First-principles data

| crystal | case | functional | remark | result |
|---|---|---|---|---|
| clean Si(001)-2×1, strained by −3.0% in its plane | reaction Ga (second layer) + Si (top layer) → Ga (top layer) + Si (second layer) (direct exchange between the top two layers; the two bonded atoms swap places directly, with no adatom or vacancy to help), 2.22 nm² cell | rev-vdW-DF2//r2SCAN+rVV10 | not checked against measurements | reaction energy (negative = exothermic) -0.70 eV; reaction energy to the product, at the best site found -0.62 eV |
| reaction SiCl2* → SiCl* + Cl* on Ni/Si-terminated NiSi(111) precovered with 3.5 Cl per nm² | cell cross-section 1.16 nm^2 | r2SCAN+rVV10//rev-vdW-DF2 | not checked against measurements | Δ$_r$E for separately adsorbed species -0.71 eV |
| hydroxylated monoclinic ZrO$_2$ ($\bar{1}$11) surface with a bridging OH density of 4.5 nm⁻² | reaction O-H* + Ru(EtCp)2 → O-Ru(EtCp)* + EtCpH (Ru(EtCp)2 = bis(ethylcyclopentadienyl)ruthenium) at a full inhibitor layer of butanal (bound by butanal + H* → C4H9O*; 3.0 per nm²), less one molecule per cell,, simulation cell cross-section 1.33 nm² | r2SCAN+rVV10 | not checked against measurements; the separated products may be too high | overall energy change of reaction from isolated reactants to isolated products 1.57 eV |
| a-SiBCN containing 8 at.% H (Si$_{28}$B$_{24}$N$_{54}$C$_8$H$_{10}$ cell) | reaction B-C + H2 → B-H + H-C of one molecule with one B-C bond, for cleavage of one typical 1.55 Å bond between the attacked B center with 2 N and 1 C ligands and a leaving C shared by 2 B and 2 Si at 99, 111 and 118 degrees to that bond | rev-vdW-DF2 on r2SCAN+rVV10 geometries | the same calculation in r2SCAN+rVV10 missed its lab check on reaction energies; the glass is a bond-switching model; this glass's gap and easiest reactions may be those of defects | ΔE$_r$ with respect to the isolated gas molecule and the empty glass host (exothermic if < 0) 1.11 eV |
| *WOCl$_4$ + *Si → *WOCl$_3$ + *SiCl on W(110) | - | RPBE//rev-vdW-DF2 | this method puts whole depositions too far uphill | Δ$_r$E for separately adsorbed species -1.07 eV |
| RhI$_2$* dissociation to RhI* + I* at the (111) surface of rhodium | - | r2SCAN+rVV10//rev-vdW-DF2 | this method puts whole depositions too far uphill; the slab's lower magnetic state isn't used | Δ$_r$E for separately adsorbed species 0.29 eV |
| amorphous Al$_2$O$_3$ with 7.2 OH per 100 Å² of surface | reaction C4H11O3Si* + H* → C4H10 + H2O3Si* at a full inhibitor layer of butyltrihydroxysilane (bound by Si(nBu)(OH)3 + OH* → SiC4H11O3* + H2O; 3.6 per nm²), simulation cell cross-section 1.11 nm² | HSE06-D3(BJ)//r2SCAN+rVV10 | r2SCAN+rVV10 missed its lab check on layers' densities and losses; one patch of a glass that a learned potential made; the slab has a lower form | reaction energy excluding product desorption -0.30 eV; reaction energy to the separated products 0.10 eV; desorption energy of the gaseous by-product 0.40 eV |
| reaction tmm* → CH2C(CH)CH2* + H* on N-terminated ε-TaN(10-11) | tmm: trimethylenemethane | rev-vdW-DF2 | not checked against measurements | Δ$_r$E for separately adsorbed species -0.26 eV |
| Cu$_2$O(100) with 5.6×10¹⁴ cm⁻² bridging OH (copper native oxide model) | reaction HfCl4 → HfCl3* + Cl* at a full inhibitor layer of (dimethylamino)trimethylsilane (bound by SiMe3(NMe2) + H* → SiC3H9* + C2H7N; 2.8 per nm²), less one molecule per cell,, simulation cell cross-section 1.43 nm² | rev-vdW-DF2//r2SCAN+rVV10 | not checked against measurements | reaction energy from the separated reactants to the adsorbed products -1.47 eV |
| CHCHCCHCH* decomposition to CHCHC* + C$_2$H$_2$* on an Ni-terminated δ-Ni$_2$Si(100) slab with axes labelled so that b < a < c | - | rev-vdW-DF2 | not checked against measurements | Δ$_r$E for separately adsorbed species 0.44 eV |
| amorphous SiC:H with a hydrogen content of 42 at.% (simulation cell Si$_{40}$C$_{44}$H$_{60}$) | reaction Si-Si + H2O → Si-OH + H-Si of one molecule with one Si-Si bond, one site selected for a low-lying transition state, d(Si–Si) = 2.4 Å, attacked Si with 3 C and 1 Si neighbors, leaving Si with 3 C and 1 Si, ∠ at the latter = 96°, 101° and 118° from this bond | PBE0-D3(BJ) on r2SCAN+rVV10 geometries | the same calculation in r2SCAN+rVV10 missed its lab check on reaction energies; the glass is a bond-switching model | ΔE$_r$ with respect to the isolated gas molecule and the empty glass host (exothermic if < 0) -0.39 eV |
| the reaction SiClCH2CHCH2* → SiCH2CHCH2* + Cl* on Si-terminated IrSi(011) (axes b < a < c) | - | r2SCAN+rVV10//rev-vdW-DF2 | not checked against measurements | Δ$_r$E for separately adsorbed species 0.16 eV |
| clean ruthenium (0001) surface | reaction HfCp(NMe2)3 → Hf(C5H5)(NMe2)2* + NMe2* (HfCp(NMe2)3 = (cyclopentadienyl)tris(dimethylamido)hafnium) at a full inhibitor layer of acetylacetone (enol) (bound by Hacac → C5H7O2* + ½ H2; 2.5 per nm²), simulation cell cross-section 1.57 nm² | optB88-vdW//r2SCAN+rVV10 | not checked against measurements; the inhibitors move aside, over an unknown barrier | reaction energy from the separated reactants to the adsorbed products 0.01 eV |
| surface reaction H$_2$O(ads) + O(ads) → 2 OH(ads) on Mo(110) | - | RPBE//rev-vdW-DF2 | not checked against measurements | Δ$_r$E for separately adsorbed species -0.06 eV |
| *CCHCH$_2$CHC + *O → *CCHCHCHC + *OH on Ir(111) | - | RPBE//rev-vdW-DF2 | not checked against measurements | Δ$_r$E for separately adsorbed species 0.34 eV |
| HCO* → CH* + O* on the Si-terminated Mo$_3$Si(110) surface | - | rev-vdW-DF2 | not checked against measurements | Δ$_r$E for separately adsorbed species -0.87 eV |
| Cl loss from CH$_3$Cl* to give CH$_3$* and Cl* on Si-terminated C49-TiSi$_2$(021) (a axis shortest, b axis longest) | - | rev-vdW-DF2 | not checked against measurements | Δ$_r$E for separately adsorbed species -2.31 eV |
| the reaction Ti(CH3CH(CH3)O)4(NH2)* + H* → Ti(CH3CH(CH3)O)3(NH2)* + CH3CH(CH3)OH* on N/Ti-terminated TiN(100) | - | r2SCAN+rVV10//rev-vdW-DF2 | this method puts whole depositions too far uphill | Δ$_r$E for separately adsorbed species 0.58 eV |
| amorphous Si$_3$N$_4$ with 4.3 NH$_2$ and 4.3 NH per 100 Å² of surface | reaction N-[C2H6ClSi]* + HfCl4 → N-HfCl3* + [C2H6ClSi]Cl at a full inhibitor layer of dichlorodimethylsilane (bound by SiMe2Cl2 + H* → SiC2H6Cl* + HCl; 2.6 per nm²), simulation cell cross-section 1.16 nm² | HSE06-D3(BJ)//r2SCAN+rVV10 | not checked against measurements; its edge-sharing tetrahedra may be unusually reactive; one patch of a glass that a learned potential made; the slab has a lower form | reaction energy from the separated reactants to the adsorbed products 0.25 eV; overall energy change of reaction from isolated reactants to isolated products 0.61 eV |
| reaction Mo(N(CH3)2)2(NH)* + H* → Mo(N(CH3)2)(NH)* + HN(CH3)2* on Mo/N-terminated β-Mo2N(001) | - | r2SCAN+rVV10//rev-vdW-DF2 | this method puts whole depositions too far uphill | Δ$_r$E for separately adsorbed species 0.21 eV |
| otherwise Cl-passivated Ge(001)-2×1 surface | reaction H* + H* → H2(g) (recombinative desorption) at the two atoms of one dimer (Ge-H and Ge-H), periodic surface cell, 2.56 nm² | HSE06-D3(BJ)//r2SCAN+rVV10 | not checked against measurements | reaction energy to the separated products 1.39 eV; reaction energy to the adsorbed products, before desorption 1.23 eV; desorption energy of the gaseous product 0.16 eV |
| amorphous HfO$_2$ with 6.7 OH per 100 Å² of surface | reaction HfCp2Cl2 → Hf(C5H5)2Cl* + Cl* (HfCp2Cl2 = dichlorobis(cyclopentadienyl)hafnium), simulation cell cross-section 1.19 nm² | ωB97M-V//r2SCAN+rVV10 | not checked against measurements; one patch of a glass that a learned potential made | reaction energy from the separated reactants to the adsorbed products -1.56 eV |
| SiClF$_3$* → SiF$_3$* + Cl* on the Si-terminated NiSi$_2$(111) surface | - | rev-vdW-DF2 | not checked against measurements | Δ$_r$E for separately adsorbed species -0.81 eV |
| x = 1.75 composition of a-SiOₓ modeled by Si$_{40}$O$_{70}$ | reaction Si-Si + H2O → Si-OH + H-Si of one molecule with one Si-Si bond, at one 2.32 Å bond picked for a low transition state and as typical, with the attacked Si bonded to 3 O and 1 Si, and the leaving Si to 3 O and 1 Si at angles of 103°, 111° and 119° to the bond | PBE0-D3(BJ) on r2SCAN+rVV10 geometries | the same calculation in r2SCAN+rVV10 missed its lab check on reaction energies; the glass is a bond-switching model; other bonds change too | ΔE$_r$ with respect to the isolated gas molecule and the empty glass host (exothermic if < 0) -0.27 eV |